At the PBEsol level, LuNa₂GaS₄ (space group I4̄, #82) shows a ΔH_f of -1.25 eV atom⁻¹. According to PBEsol, FeNi₂Ag (space group R3̄m, #166) has a ΔH_f of 0.16 eV atom⁻¹. According to r2SCAN+SOC, In₃GaPAs₃ (space group P3m1, #156) has a ΔH_f of -0.38 eV atom⁻¹. At the LDA level, Rh₅Ir (space group P4/mmm, #123) (remark: doubtful: it includes the strain energy of another functional's geometry) shows a ΔH_f of 0.01 eV atom⁻¹. At the PBEsol level, BaCdAsH (space group P4/nmm) shows a ΔH_f of -0.64 eV atom⁻¹. At the PBEsol level, BaIrTe (space group P-6m2) shows a ΔH_f of -0.63 eV atom⁻¹. According to HSE06, Zr₃Mo (space group P4/nmm, #129) has a ΔH_f of 0.08 eV atom⁻¹. According to rev-vdW-DF2, Mo₂VC₂ (space group R3̄m, #166) has a ΔH_f of -0.28 eV atom⁻¹.